MgAtBr (space group C2/m) by r²SCAN+rVV10 -> cell volume per atom 32.2 Å^3/atom